## P at the CSL interface of Rh(111) with two graphene layers, solute on the most open Rh site, 0.81 nm² per solute atom, 13:16 surface-cell match, 13.9° rotation, graphene strain -1.6% and -1.6%
r²SCAN+rVV10 results
remark: not checked against measurements; an idealized interface, with no sites tried inside the graphene
segregation energy from a substitutional site in bulk Rh (negative if bound): -1.29 eV

## Ru-doped Σ9 (221)[1-10] symmetric tilt grain boundary of fcc Rh, solute coverage of one atom per 0.87 nm²
r2SCAN meta-GGA results
remark: this method missed its lab check
segregation energy from a substitutional site in bulk Rh (negative if bound) (most stable site): -0.05 eV

## interfacial Sn in the Rh(111)/Si3N4(0001) coincidence interface (beta polymorph of Si3N4), 1.56 nm² of interface per solute atom, surface cell ratio 25:3, relative rotation 30°, residual Si3N4 strain 2% / 2%
RPBE results
remark: not checked against measurements; an idealized interface, with no sites tried inside the Si3N4
segregation energy from a substitutional site in bulk Rh (negative if bound) (most stable site): -0.56 eV

## interfacial Mn in the Rh(111)/N-TaN(0001) coincidence interface (N-terminated TaN, WC structure type), 1.00 nm² of interface per solute atom, surface cell ratio 16:13, relative rotation 13.9°, residual TaN strain 1.5% / 1.5%
DFT (PBEsol) results
remark: not checked against measurements; an idealized interface, with no sites tried inside the TaN
segregation energy from a substitutional site in bulk Rh (negative if bound) (most stable site): -0.53 eV

## Ta at the Rh(111)/TiN(111) coincidence interface with N-terminated TiN, 1.00 nm² of interface per solute atom, surface cell ratio 16:13, relative rotation 13.9°, residual TiN strain -0.4% / -0.4%
DFT (PBEsol) results
remark: not checked against measurements; an idealized interface, with no sites tried inside the TiN
segregation energy from a substitutional site in bulk Rh (negative if bound) (most stable site): -1.20 eV